Simulation summary

LuCo2Ni (P4/mmm, no. 123) by PET-OMat-S (machine-learned potential) => elastic tensor component C44 70.84 GPa, Poisson's ratio (Voigt–Reuss–Hill average) 0.333, isotropic aggregate V_P 4.213 km s⁻¹, polycrystalline transverse sound velocity 2.109 km s⁻¹, Debye temperature (elastic) 294.0 K
V2Ru (P-3m1, no. 164) by MACE-MPA-0 (machine-learned potential) => elastic tensor component C44 104.0 GPa, Poisson's ratio (Voigt–Reuss–Hill average) 0.330, isotropic aggregate V_P 6.700 km s⁻¹, polycrystalline transverse sound velocity 3.375 km s⁻¹, Debye temperature (elastic) 472.6 K
Y3Ru2Al (P4/mmm, no. 123) by PET-OMat-S (machine-learned potential) => elastic tensor component C44 35.97 GPa, Poisson's ratio (Voigt–Reuss–Hill average) 0.315, isotropic aggregate V_P 4.505 km s⁻¹, polycrystalline transverse sound velocity 2.343 km s⁻¹, Debye temperature (elastic) 282.4 K
Hg2Zn3SSe4 (R3m) by PET-MAD-S 1.6 (machine-learned potential) => elastic tensor component C44 18.27 GPa, Poisson's ratio (Voigt–Reuss–Hill average) 0.331, isotropic aggregate V_P 3.635 km s⁻¹, polycrystalline transverse sound velocity 1.828 km s⁻¹, Debye temperature (elastic) 209.6 K
MgIn2SiN4 (I-42m, no. 121) by PET-OMat-S (machine-learned potential) => elastic tensor component C44 105.8 GPa, Poisson's ratio (Voigt–Reuss–Hill average) 0.277, isotropic aggregate V_P 6.712 km s⁻¹, polycrystalline transverse sound velocity 3.728 km s⁻¹, Debye temperature (elastic) 521.6 K
Ti8Fe3Ag (P4/mmm, no. 123) by PET-OMat-S (machine-learned potential) => elastic tensor component C44 56.49 GPa, Poisson's ratio (Voigt–Reuss–Hill average) 0.302, isotropic aggregate V_P 5.930 km s⁻¹, polycrystalline transverse sound velocity 3.157 km s⁻¹, Debye temperature (elastic) 426.1 K
Ba2LiO2F (R-3m, no. 166) by SevenNet-0 (machine-learned potential) => elastic tensor component C44 8.57 GPa, Poisson's ratio (Voigt–Reuss–Hill average) 0.382, isotropic aggregate V_P 3.919 km s⁻¹, polycrystalline transverse sound velocity 1.712 km s⁻¹, Debye temperature (elastic) 203.0 K
K2NbVS4 (P-6m2) by SevenNet-l3i5 (machine-learned potential) => elastic tensor component C44 25.78 GPa, Poisson's ratio (Voigt–Reuss–Hill average) 0.266, isotropic aggregate V_P 5.264 km s⁻¹, polycrystalline transverse sound velocity 2.971 km s⁻¹, Debye temperature (elastic) 362.2 K
YSiO (R-3m, no. 166) by SevenNet-0 (machine-learned potential) => elastic tensor component C44 29.12 GPa, Poisson's ratio (Voigt–Reuss–Hill average) 0.351, isotropic aggregate V_P 5.641 km s⁻¹, polycrystalline transverse sound velocity 2.704 km s⁻¹, Debye temperature (elastic) 353.0 K
MgSc2Se4 (P-42m) by PET-OMat-S (machine-learned potential) => elastic tensor component C44 11.66 GPa, Poisson's ratio (Voigt–Reuss–Hill average) 0.338, isotropic aggregate V_P 3.283 km s⁻¹, polycrystalline transverse sound velocity 1.623 km s⁻¹, Debye temperature (elastic) 174.9 K
BaNiSnGe2 (I4mm, no. 107) by SevenNet-l3i5 (machine-learned potential) => elastic tensor component C44 22.06 GPa, Poisson's ratio (Voigt–Reuss–Hill average) 0.346, isotropic aggregate V_P 3.626 km s⁻¹, polycrystalline transverse sound velocity 1.758 km s⁻¹, Debye temperature (elastic) 207.6 K
In3Al3As2Sb4 (P3m1) by DFT-PBEsol => elastic tensor component C44 20.68 GPa, Poisson's ratio (Voigt–Reuss–Hill average) 0.292, empirical-model Hv 3.779 GPa, isotropic aggregate V_P 4.156 km s⁻¹, polycrystalline transverse sound velocity 2.252 km s⁻¹, Debye temperature (elastic) 241.3 K
HfPdNiAl (P-6m2, no. 187) by PET-OMat-S (machine-learned potential) => elastic tensor component C44 52.44 GPa, Poisson's ratio (Voigt–Reuss–Hill average) 0.331, isotropic aggregate V_P 4.833 km s⁻¹, polycrystalline transverse sound velocity 2.431 km s⁻¹, Debye temperature (elastic) 323.4 K
CaNiBr6 (R-3, no. 148) by PET-OMAD-S (machine-learned potential) => elastic tensor component C44 14.00 GPa, Poisson's ratio (Voigt–Reuss–Hill average) 0.371, isotropic aggregate V_P 3.031 km s⁻¹, polycrystalline transverse sound velocity 1.373 km s⁻¹, Debye temperature (elastic) 155.2 K
Sn3Ge12Pb (P3m1, no. 156) by MACE-MPA-0 (machine-learned potential) => elastic tensor component C44 23.35 GPa, Poisson's ratio (Voigt–Reuss–Hill average) 0.301, isotropic aggregate V_P 4.062 km s⁻¹, polycrystalline transverse sound velocity 2.165 km s⁻¹, Debye temperature (elastic) 241.3 K
VIn4 (Im-3m) by DFT (r2SCAN) => elastic tensor component C44 40.62 GPa, highest spin magnetic moment among all atomic sites 1.033 μ_B, Poisson's ratio (Voigt–Reuss–Hill average) 0.247, isotropic aggregate V_P 4.094 km s⁻¹, polycrystalline transverse sound velocity 2.373 km s⁻¹, Debye temperature (elastic) 267.2 K
In2Al4Sb3As3 (P3m1, no. 156) by PET-OMat-S (machine-learned potential) => elastic tensor component C44 21.66 GPa, Poisson's ratio (Voigt–Reuss–Hill average) 0.292, empirical-model Hv 3.523 GPa, isotropic aggregate V_P 4.217 km s⁻¹, polycrystalline transverse sound velocity 2.284 km s⁻¹, Debye temperature (elastic) 247.8 K
Ni7Pt2 (P-62m) by MACE-MPA-0 (machine-learned potential) => elastic tensor component C44 28.36 GPa, Poisson's ratio (Voigt–Reuss–Hill average) 0.396, isotropic aggregate V_P 4.690 km s⁻¹, polycrystalline transverse sound velocity 1.949 km s⁻¹, Debye temperature (elastic) 284.4 K
FePtCu2 (I-4m2, no. 119) by EAM (force field) => elastic tensor component C44 92.71 GPa, Poisson's ratio (Voigt–Reuss–Hill average) 0.373, isotropic aggregate V_P 4.023 km s⁻¹, polycrystalline transverse sound velocity 1.812 km s⁻¹, Debye temperature (elastic) 266.1 K
InCoSb (F-43m, no. 216) by DFT-PBEsol => elastic tensor component C44 32.30 GPa, Poisson's ratio (Voigt–Reuss–Hill average) 0.337, isotropic aggregate V_P 4.305 km s⁻¹, polycrystalline transverse sound velocity 2.136 km s⁻¹, Debye temperature (elastic) 267.5 K
Ni7Sb (P-6m2, no. 187) by SevenNet-0 (machine-learned potential) => elastic tensor component C44 47.59 GPa, Poisson's ratio (Voigt–Reuss–Hill average) 0.377, isotropic aggregate V_P 5.416 km s⁻¹, polycrystalline transverse sound velocity 2.403 km s⁻¹, Debye temperature (elastic) 354.8 K
Ta5NbC3 (P31m, no. 157) by PET-OMAD-S (machine-learned potential) => elastic tensor component C44 84.84 GPa, Poisson's ratio (Voigt–Reuss–Hill average) 0.297, isotropic aggregate V_P 5.096 km s⁻¹, polycrystalline transverse sound velocity 2.739 km s⁻¹, Debye temperature (elastic) 381.1 K
BeHg3S2Te2 (R3m, no. 160), constrained to the BeCd3S2Te2 lattice by MACE-MPA-0 (machine-learned potential) => elastic tensor component C44 8.86 GPa, Poisson's ratio (Voigt–Reuss–Hill average) 0.380, isotropic aggregate V_P 3.094 km s⁻¹, polycrystalline transverse sound velocity 1.363 km s⁻¹, Debye temperature (elastic) 151.3 K
Na2NbVS4 (P-6m2) by SevenNet-0 (machine-learned potential) => elastic tensor component C44 29.40 GPa, Poisson's ratio (Voigt–Reuss–Hill average) 0.260, isotropic aggregate V_P 5.252 km s⁻¹, polycrystalline transverse sound velocity 2.992 km s⁻¹, Debye temperature (elastic) 380.5 K